## hydrogen-terminated silicon (111) surface (one H per topmost atom) after replacing 5.2 hydrogen atoms per square nanometer with chlorine, recoil ejection of SiCl from the surface, kick along the outward normal to the group SiCl as a whole, which has 3 Si-Si bonds to the surface and whose Si lies 2.07 Å below the highest atom, 1.15 nm² cell at 0 K
r²SCAN molecular dynamics results
remark: this method missed its lab check on differences between elements' cohesive energies; the threshold for a recoil of one of its atoms alone could be quite different
min. recoil energy required for ejection: 8.63 eV
recoil threshold energy normalised by the frozen-atom removal energy: 1.39